Computed values

| compound | case | theory | remark | result |
|---|---|---|---|---|
| bcc Fe Σ3[11̄0](110)/(114) ATGB | - | r²SCAN | r2SCAN probably overstates its magnetism; a lower structure may exist | minimum Fe-Fe distance 2.36 Å |
| interstitial O₂ molecule in In₂O₃ (amorphous) | vs. gas-phase O₂, Fermi level set to the CB edge, site by a void, relaxed structure for q = 0: triplet O₂, zero metal coordination on each O | HSE | a learned potential made the glass; not checked against measurements, and a related check on crystals missed; without dispersion; one site in one model | formation energy at charge 0 0.97 eV; formation energy at charge -1 1.41 eV |
| H-terminated Si(100)-(2×1) (one H per dimer atom) | band of the Si-Cl stretch of Cl bonded to Si (mixed with the motion of the slab's own bonds; one mode per cell) at the reacting site after the step Si-H* + HfCl4 → Si-Cl* + HfHCl3, 1.2 nm² per periodic cell | rev-vdW-DF2 | not checked against measurements; the product may have lower forms | IR intensity per cell with the field normal to the surface 24 km/mol |
| Ru(0001), with a quarter layer of O in hcp hollows (2×2) | C atom (in C7H9Ru; bonded to 3 H and C) of the adsorbed product of the step Ru(EtCp)2 → Ru(EtCp)* + EtCp*, coverage 0.99 per nm² | r2SCAN+rVV10 | the product may have lower forms | carbon–hydrogen bond length 1.09 Å; internuclear distance of the carbon-carbon bond 1.53 Å; vertical position with respect to the top non-H surface atom prior to adsorption 2.6 Å |
| theta-Al₂O₃ | F(O), most stable geometry for each charge state | HSE | not checked against measurements | trap level E_t − E_v (1+/1-) 6.09 eV; ∂(ε(+1/-1) − E_VBM)/∂P 16 meV/GPa; ∂(E_CBM − ε(+1/-1))/∂P 30 meV/GPa |
| CH₂C(CH)O adsorbed on the Pt (111) facet | - | rev-vdW-DF2 | this method missed its lab check | reaction energy to form it from the gases CH₄, H₂O and H₂ 3.43 eV |
| unsupported 6-cation-layer HfO₂ (010) slab cleaved from the monoclinic P21/c phase | clean film held at -1.5% biaxial lattice strain | r2SCAN+rVV10 | this method missed its lab check | deviation of the cation interplanar spacing d_1,2 from its bulk value (planes indexed from the surface, averaged over the two film surfaces) -7.9 %; deviation of the cation interplanar spacing d_2,3 from its bulk value (planes indexed from the surface, averaged over the two film surfaces) 2.0 %; deviation of the cation interplanar spacing d_3,4 from its bulk value (planes indexed from the surface, averaged over the two film surfaces) -0.6 % |
| vacuum-separated ZrO₂ (111) slab containing 10 cation planes and constructed from the non-centrosymmetric orthorhombic structure (space group Pca2_1) | P ∥ c, OH⁻(ads) on the P+ face and H⁺(ads) on the P− face, 1 of each per 46 Å² cell | r2SCAN+rVV10 | not checked against measurements | average net cation charge from Bader analysis in cation layer 1, counted from the face with positive bound charge 2.65 e; average net cation charge from Bader analysis in cation layer 2, counted from the face with positive bound charge 2.68 e; average net cation charge from Bader analysis in cation layer 3, counted from the face with positive bound charge 2.68 e; average net cation charge from Bader analysis in cation layer 4, counted from the face with positive bound charge 2.68 e; average net cation charge from Bader analysis in cation layer 5, counted from the face with positive bound charge 2.68 e; average net cation charge from Bader analysis in cation layer 6, counted from the face with positive bound charge 2.68 e |